Simulation summary

Calculations on As replacing O in c-indium oxide (spin-1/2 center with charge +2 and roughly C1 symmetry) with DD-PBE0 on HSE06 geometries (remark: this charge is never the stable one) yield a net spin on all the As atoms of 0.59 electrons, a net spin on all the In atoms of 0.08 electrons and a net spin on all the O atoms of 0.32 electrons.

With DD-PBE0 on HSE06 geometries, we obtain for Be replacing Ga next to a vacant As site in GaAs (gallium arsenide) (q = -1, S = 1/2, approximate Cs symmetry) (remark: this charge is never the stable one) a net spin on all the As atoms of 0.35 electrons, a net spin on all the Be atoms of 0.00 electrons and a net spin on all the Ga atoms of 0.64 electrons.